Simulation summary

compound, space group, theory, width of the hyperbolic region [eV], average imaginary part of the interband relative permittivity (800–2500 nm)
La2PtGa10, I4/mmm, DFT (r2SCAN), 0.00, 45
Rh2CuZn3, P4/mmm, DFT (r2SCAN), 0.00, 25
ScPd2Zn2, C2/m, DFT (r2SCAN), 0.00, 35
RhAgZn4, C2/m, DFT (r2SCAN), 0.00, 32
Nb4SnC2Sb, P-6m2, DFT (r2SCAN), 0.00, 40
Mg2PdBi, P4/mmm, DFT (r2SCAN), 0.00, 50
Ta3Nb2, I4/mmm, DFT (r2SCAN), 0.00, 7.6
Zr3FeRh2, P4/mmm, DFT (r2SCAN), 0.00, 34
Y3P2Te, P6_3/mmc, r2SCAN+rVV10, 0.59, 8.4
CaNi2Zn9, I4_1/amd, DFT (r2SCAN), 0.00, 51
RhPtSb2, P-3m1, DFT (r2SCAN), 0.00, 29
La2PdPt3Zn4, P-4m2, DFT (r2SCAN), 0.00, 45
Y4RhIr2, R-3m, DFT (r2SCAN), 0.00, 31
Fe2TiSn, P4/mmm, DFT (r2SCAN), 0.00, 34
Sc4CPS2, P2/m, DFT (r2SCAN), 0.00, 1.1
YPd5As2, Immm, DFT (r2SCAN), 0.00, 36
Pt7Zn12, Pbam, DFT (r2SCAN), 0.60, 30
Y3Cu4Si4, Immm, DFT (r2SCAN), 0.00, 33
ZrNbMo2, P4/mmm, DFT (r2SCAN), 0.00, 40
CaAu2Al3, C2/m, DFT (r2SCAN), 0.00, 35
YAgZn17, R3m, DFT (r2SCAN), 0.00, 77
LaAu4Ga2Al, R-3m, DFT (r2SCAN), 0.00, 55
ordered Mg1.5Zn3.5Au, R-3m, DFT (r2SCAN), 0.00, 77
Pt5GaSn, P4/mmm, DFT (r2SCAN), 0.00, 29
Na2Pd3In, R-3m, DFT (r2SCAN), 0.00, 23
Mg8RhCu2, C2/m, DFT (r2SCAN), 0.00, 44
VCoNiIr, Pmmm, DFT (r2SCAN), 0.00, 53
CePd2Ge2, I4/mmm, DFT (r2SCAN), 0.00, 33
Ca2Cu3, Immm, DFT (r2SCAN), 0.00, 32
LaCu5In7, Imm2, DFT (r2SCAN), 0.00, 46
platinum digermanide, P2_1/c, DFT (r2SCAN), 0.00, 39
Sr2Zn3Ga5, P-4m2, DFT (r2SCAN), 0.00, 28